cyclo[C(C(C)(CH₂))CHCHCCHCH]* → cyclo[C(C(C)(CH))CHCHCCHCH]* + H* on Ru(10-11)
functional: harmonic transition-state theory on optB88-vdW//rev-vdW-DF2
remark: the same calculation in rev-vdW-DF2 missed its lab check on barriers
base-10 logarithm of the forward reaction rate constant in s⁻¹ at 200 °C: 5.2
base-10 logarithm of the forward reaction rate constant in s⁻¹ at 300 °C: 6.6
base-10 logarithm of the forward reaction rate constant in s⁻¹ at 400 °C: 7.6
log₁₀(k_−1/s⁻¹), reverse step, per site with θ = 1 for each reacting adsorbate, T = 300 °C: 6.0

reaction CH₃OH* + Cl* → CH₃O* + HCl* on Rh(111) precovered with 6.0 Cl per nm², 1.01 nm² cell
functional: harmonic transition-state theory on optB88-vdW//rev-vdW-DF2
remark: the same calculation in rev-vdW-DF2 missed its lab check on clean surfaces' barriers
log10 of the forward rate constant in site⁻¹ s⁻¹ at 200 °C and unit coverages: -2.2
log10 of the forward rate constant in site⁻¹ s⁻¹ at 300 °C and unit coverages: 0.5
log10 of the forward rate constant in site⁻¹ s⁻¹ at 400 °C and unit coverages: 2.5
log₁₀(k_−1/s⁻¹), reverse step, per site with θ = 1 for each reacting adsorbate, T = 300 °C: 9.0

the reaction C2H6* → C2H5* + H* on Si-terminated tetragonal WSi2(112)
functional: harmonic transition-state theory on optB88-vdW//rev-vdW-DF2
remark: the same calculation in rev-vdW-DF2 missed its lab check on barriers
base-10 logarithm of the forward reaction rate constant in s⁻¹ at 200 °C: -2.3
base-10 logarithm of the forward reaction rate constant in s⁻¹ at 300 °C: 0.0
base-10 logarithm of the forward reaction rate constant in s⁻¹ at 400 °C: 1.7
log₁₀(k_−1/s⁻¹), reverse step, per site with θ = 1 for each reacting adsorbate, T = 300 °C: -6.5
log10 of the reaction probability per gas-surface collision at 300 °C: -11.5

reaction Ni(iPr-dad)2* → Ni(iPr-dad)* + iPr-dad* on Ni/Si-terminated NiSi(111), iPr-dad: 1,4-diisopropyl-1,4-diazabutadiene
functional: harmonic transition-state theory on optB88-vdW//rev-vdW-DF2
remark: the same calculation in rev-vdW-DF2 missed its lab check on barriers; the path may rise further; only an estimate, as no saddle converged
base-10 logarithm of the forward reaction rate constant in s⁻¹ at 200 °C: 8.2
base-10 logarithm of the forward reaction rate constant in s⁻¹ at 300 °C: 8.8
base-10 logarithm of the forward reaction rate constant in s⁻¹ at 400 °C: 9.3
log10 of the reaction probability per gas-surface collision at 300 °C: 0.0

the reaction cyclo[CH(SiH3)CHCHCHCH]* → (Cp)* + SiH3* on Si-terminated NiSi2(111)
functional: harmonic transition-state theory on RPBE//rev-vdW-DF2
base-10 logarithm of the forward reaction rate constant in s⁻¹ at 200 °C: -0.2
base-10 logarithm of the forward reaction rate constant in s⁻¹ at 300 °C: 2.2
base-10 logarithm of the forward reaction rate constant in s⁻¹ at 400 °C: 3.9
log₁₀(k_−1/s⁻¹), reverse step, per site with θ = 1 for each reacting adsorbate, T = 300 °C: -2.0
log10 of the reaction probability per gas-surface collision at 300 °C: -14.8

SiH₃N(CH₃)₂* dissociation to N(CH₃)₂* + SiH₃* on Si-terminated MoSi₂(112) (tetragonal phase)
functional: harmonic transition-state theory on r2SCAN+rVV10//rev-vdW-DF2
remark: the same calculation in rev-vdW-DF2 missed its lab check on barriers
base-10 logarithm of the forward reaction rate constant in s⁻¹ at 200 °C: 7.5
base-10 logarithm of the forward reaction rate constant in s⁻¹ at 300 °C: 8.3
base-10 logarithm of the forward reaction rate constant in s⁻¹ at 400 °C: 8.9
log₁₀(k_−1/s⁻¹), reverse step, per site with θ = 1 for each reacting adsorbate, T = 300 °C: 1.2
log10 of the reaction probability per gas-surface collision at 300 °C: 0.0

(CH₃)₂NNH₂(ads) → CH₃N(CH₂)NH₂(ads) + H(ads) on the Ir(111) surface
functional: harmonic transition-state theory on RPBE//rev-vdW-DF2
base-10 logarithm of the forward reaction rate constant in s⁻¹ at 200 °C: 7.5
base-10 logarithm of the forward reaction rate constant in s⁻¹ at 300 °C: 8.6
base-10 logarithm of the forward reaction rate constant in s⁻¹ at 400 °C: 9.3
log₁₀(k_−1/s⁻¹), reverse step, per site with θ = 1 for each reacting adsorbate, T = 300 °C: 5.6
log10 of the reaction probability per gas-surface collision at 300 °C: -6.3

the reaction CNH2* → CNH* + H* on Al-terminated Al3Ta(110)
functional: harmonic transition-state theory on optB88-vdW//rev-vdW-DF2
remark: the same calculation in rev-vdW-DF2 missed its lab check on barriers
base-10 logarithm of the forward reaction rate constant in s⁻¹ at 200 °C: 2.3
base-10 logarithm of the forward reaction rate constant in s⁻¹ at 300 °C: 4.3
base-10 logarithm of the forward reaction rate constant in s⁻¹ at 400 °C: 5.7

reaction Ni(iPr-amd)2* → Ni(CH3CH(CH3)NC(CH3)NC(CH3)CH3)(iPr-amd)* + H* on Ni-terminated δ-Ni2Si(100) (axes b < a < c), iPr-amd: N,N'-diisopropylacetamidinate
functional: harmonic transition-state theory on optB88-vdW//rev-vdW-DF2
remark: the same calculation in rev-vdW-DF2 missed its lab check on barriers; the barrier may be too low, as DFT didn't follow the whole path
base-10 logarithm of the forward reaction rate constant in s⁻¹ at 200 °C: 3.7
base-10 logarithm of the forward reaction rate constant in s⁻¹ at 300 °C: 5.2
base-10 logarithm of the forward reaction rate constant in s⁻¹ at 400 °C: 6.3
log₁₀(k_−1/s⁻¹), reverse step, per site with θ = 1 for each reacting adsorbate, T = 300 °C: -0.4
log10 of the reaction probability per gas-surface collision at 300 °C: 0.0

elementary step CHCCHCHCC* + O* → CCCHCHCC* + OH* on Mo(111)
functional: harmonic transition-state theory on RPBE//rev-vdW-DF2
log10 of the forward rate constant in site⁻¹ s⁻¹ at 200 °C and unit coverages: 1.8
log10 of the forward rate constant in site⁻¹ s⁻¹ at 300 °C and unit coverages: 3.7
log10 of the forward rate constant in site⁻¹ s⁻¹ at 400 °C and unit coverages: 5.1
log₁₀(k_−1/s⁻¹), reverse step, per site with θ = 1 for each reacting adsorbate, T = 300 °C: 4.6

decomposition of the NiCl adsorbate to Ni and Cl adatoms on nickel (111)
functional: harmonic transition-state theory on r2SCAN+rVV10//rev-vdW-DF2
remark: the same calculation in rev-vdW-DF2 missed its lab check on barriers
base-10 logarithm of the forward reaction rate constant in s⁻¹ at 200 °C: 10.9
base-10 logarithm of the forward reaction rate constant in s⁻¹ at 300 °C: 11.2
base-10 logarithm of the forward reaction rate constant in s⁻¹ at 400 °C: 11.4
log₁₀(k_−1/s⁻¹), reverse step, per site with θ = 1 for each reacting adsorbate, T = 300 °C: 11.4

SiHF* dissociation to SiF* + H* on Si-terminated PtSi(011) (cell axes ordered b < a < c)
functional: harmonic transition-state theory on RPBE//rev-vdW-DF2
remark: the barrier may be too low, as DFT didn't follow the whole path
base-10 logarithm of the forward reaction rate constant in s⁻¹ at 200 °C: 7.4
base-10 logarithm of the forward reaction rate constant in s⁻¹ at 300 °C: 8.4
base-10 logarithm of the forward reaction rate constant in s⁻¹ at 400 °C: 9.2
log₁₀(k_−1/s⁻¹), reverse step, per site with θ = 1 for each reacting adsorbate, T = 300 °C: 4.8

reaction hfac* + O* → CF3C(O)CC(CF3)O* + OH* on Cu(111), hfac: hexafluoroacetylacetonate
functional: harmonic transition-state theory on r2SCAN+rVV10//rev-vdW-DF2
remark: the same calculation in rev-vdW-DF2 missed its lab check on barriers
log10 of the forward rate constant in site⁻¹ s⁻¹ at 200 °C and unit coverages: 5.6
log10 of the forward rate constant in site⁻¹ s⁻¹ at 300 °C and unit coverages: 6.7
log10 of the forward rate constant in site⁻¹ s⁻¹ at 400 °C and unit coverages: 7.6
log₁₀(k_−1/s⁻¹), reverse step, per site with θ = 1 for each reacting adsorbate, T = 300 °C: 4.5

elementary step Al(C₂H₅)₃Cl* → Al(C₂H₅)₂Cl* + C₂H₅* on Al-terminated γ-phase TiAl(110)
functional: harmonic transition-state theory on RPBE//rev-vdW-DF2
remark: only an estimate, as no saddle converged
base-10 logarithm of the forward reaction rate constant in s⁻¹ at 200 °C: 9.2
base-10 logarithm of the forward reaction rate constant in s⁻¹ at 300 °C: 9.9
base-10 logarithm of the forward reaction rate constant in s⁻¹ at 400 °C: 10.5
log₁₀(k_−1/s⁻¹), reverse step, per site with θ = 1 for each reacting adsorbate, T = 300 °C: 7.6

bond-breaking step that turns adsorbed CH₃CH₂CH₂CH into adsorbed CH₃CH₂CH₂C plus hydrogen adatom on Al/Ir-terminated IrAl(110)
functional: harmonic transition-state theory on rev-vdW-DF2
remark: this method missed its lab check on barriers
base-10 logarithm of the forward reaction rate constant in s⁻¹ at 200 °C: 8.1
base-10 logarithm of the forward reaction rate constant in s⁻¹ at 300 °C: 9.0
base-10 logarithm of the forward reaction rate constant in s⁻¹ at 400 °C: 9.7
log₁₀(k_−1/s⁻¹), reverse step, per site with θ = 1 for each reacting adsorbate, T = 300 °C: 2.8

decomposition of adsorbed Rh(PF₃)₂ to adsorbed Rh(PF₃) and adsorbed PF₃ on Al/Rh-terminated RhAl(110)
functional: harmonic transition-state theory on r2SCAN+rVV10//rev-vdW-DF2
remark: the same calculation in rev-vdW-DF2 missed its lab check on barriers; an earlier saddle may be higher
base-10 logarithm of the forward reaction rate constant in s⁻¹ at 200 °C: 6.3
base-10 logarithm of the forward reaction rate constant in s⁻¹ at 300 °C: 7.3
base-10 logarithm of the forward reaction rate constant in s⁻¹ at 400 °C: 8.1
log₁₀(k_−1/s⁻¹), reverse step, per site with θ = 1 for each reacting adsorbate, T = 300 °C: 7.0

reaction Rh(acac)2* → Rh(CH3C(O)CHC(CH2)O)(acac)* + H* on Si-terminated MnP-type RhSi(011) (axes b < a < c), acac: acetylacetonate
functional: harmonic transition-state theory on optB88-vdW//rev-vdW-DF2
remark: the same calculation in rev-vdW-DF2 missed its lab check on barriers
base-10 logarithm of the forward reaction rate constant in s⁻¹ at 200 °C: 4.4
base-10 logarithm of the forward reaction rate constant in s⁻¹ at 300 °C: 5.7
base-10 logarithm of the forward reaction rate constant in s⁻¹ at 400 °C: 6.6
log₁₀(k_−1/s⁻¹), reverse step, per site with θ = 1 for each reacting adsorbate, T = 300 °C: 8.6

the reaction WH2(Cp)* → WH(Cp)* + H* on W(110)
functional: harmonic transition-state theory on r2SCAN+rVV10//rev-vdW-DF2
remark: the same calculation in rev-vdW-DF2 missed its lab check on barriers
base-10 logarithm of the forward reaction rate constant in s⁻¹ at 200 °C: 11.2
base-10 logarithm of the forward reaction rate constant in s⁻¹ at 300 °C: 11.5
base-10 logarithm of the forward reaction rate constant in s⁻¹ at 400 °C: 11.8
log₁₀(k_−1/s⁻¹), reverse step, per site with θ = 1 for each reacting adsorbate, T = 300 °C: 9.4

dissociation of adsorbed CpH into adsorbed Cp and H on Co/Si-terminated CoSi₂(110)
functional: harmonic transition-state theory on r2SCAN+rVV10//rev-vdW-DF2
remark: the same calculation in rev-vdW-DF2 missed its lab check on barriers
base-10 logarithm of the forward reaction rate constant in s⁻¹ at 200 °C: 4.9
base-10 logarithm of the forward reaction rate constant in s⁻¹ at 300 °C: 6.3
base-10 logarithm of the forward reaction rate constant in s⁻¹ at 400 °C: 7.2
log₁₀(k_−1/s⁻¹), reverse step, per site with θ = 1 for each reacting adsorbate, T = 300 °C: 7.3
log10 of the reaction probability per gas-surface collision at 300 °C: 0.0

surface step Al(CH₃)₃Cl* + Cu* ⟶ Al(CH₃)₂Cl* + Cu(CH₃)* on θ-CuAl₂(001) terminated by Al
functional: harmonic transition-state theory on optB88-vdW//rev-vdW-DF2
remark: the same calculation in rev-vdW-DF2 missed its lab check on barriers; the surface itself rearranges; the saddle is only one stage's, and another may be higher; DFT didn't follow the whole path
log10 of the forward rate constant in site⁻¹ s⁻¹ at 200 °C and unit coverages: 9.5
log10 of the forward rate constant in site⁻¹ s⁻¹ at 300 °C and unit coverages: 10.1
log10 of the forward rate constant in site⁻¹ s⁻¹ at 400 °C and unit coverages: 10.6

the reaction N2H4* → 2 NH2* on Mo/N-terminated β-Mo2N(001)
functional: harmonic transition-state theory on RPBE//rev-vdW-DF2
base-10 logarithm of the forward reaction rate constant in s⁻¹ at 200 °C: 11.6
base-10 logarithm of the forward reaction rate constant in s⁻¹ at 300 °C: 11.9
base-10 logarithm of the forward reaction rate constant in s⁻¹ at 400 °C: 12.2
log₁₀(k_−1/s⁻¹), reverse step, per site with θ = 1 for each reacting adsorbate, T = 300 °C: -7.8
log10 of the reaction probability per gas-surface collision at 300 °C: 0.0

the reaction Al(acac)(CH3)2* → Al(CH3)2* + acac* on Al/Co-terminated CoAl(110), acac: acetylacetonate
functional: harmonic transition-state theory on RPBE//rev-vdW-DF2
remark: the program warned about an electronic state; only an estimate, as no saddle converged; the reactant is unbound in this method, so this means little
base-10 logarithm of the forward reaction rate constant in s⁻¹ at 200 °C: 5.2
base-10 logarithm of the forward reaction rate constant in s⁻¹ at 300 °C: 6.8
base-10 logarithm of the forward reaction rate constant in s⁻¹ at 400 °C: 7.9

Ti(NH)Cl₃* + H* -> Ti(NH)Cl₂* + HCl* on N/Ti-terminated TiN (100)
functional: harmonic transition-state theory on rev-vdW-DF2
remark: this method missed its lab check on barriers; only an estimate, as no saddle converged; a reactant or product has no intact minimum
log10 of the forward rate constant in site⁻¹ s⁻¹ at 200 °C and unit coverages: -14.8
log10 of the forward rate constant in site⁻¹ s⁻¹ at 300 °C and unit coverages: -9.6
log10 of the forward rate constant in site⁻¹ s⁻¹ at 400 °C and unit coverages: -6.0

reaction Ru(Me-amd)2(CO)* → Ru(Me-amd)(CO)* + Me-amd* on Ru/Si-terminated CsCl-type RuSi(110), Me-amd: N,N'-dimethylacetamidinate
functional: harmonic transition-state theory on RPBE//rev-vdW-DF2
base-10 logarithm of the forward reaction rate constant in s⁻¹ at 200 °C: 7.6
base-10 logarithm of the forward reaction rate constant in s⁻¹ at 300 °C: 8.6
base-10 logarithm of the forward reaction rate constant in s⁻¹ at 400 °C: 9.3
log₁₀(k_−1/s⁻¹), reverse step, per site with θ = 1 for each reacting adsorbate, T = 300 °C: 1.4